{"compound": "GaN(0001) at an Cl coverage of 3/4 relative to the outermost Ga atoms", "system": "recoil ejection of N from the surface, one trajectory with 12.44 eV imparted along the outward normal to N lying 2.76 Å below the uppermost atom and held to the surface by 4 N-Ga bonds, 1.05 nm² surface cell at 0 K", "method": "r2SCAN molecular dynamics", "site-projected magnetic moment of the N (atomic spheres) at 49.71 fs [μB]": 1.74, "site-projected magnetic moment of the N (atomic spheres) at 64.56 fs [μB]": 1.87, "site-projected magnetic moment of the N (atomic spheres) at 76.51 fs [μB]": 1.90, "site-projected magnetic moment of the N (atomic spheres) at 90.89 fs [μB]": 1.92}